{"formula": "NbGa2", "sg": "P6222", "xc": "PBE", "theoretical density [g/cm3]": 7.568, "mean nearest-neighbour distance [Å]": 2.704, "lattice parameter a [Å]": 5.059, "c [Å]": 6.901, "mean bond length between the Ga site and its 14 nearest neighbours [Å]": 3.012}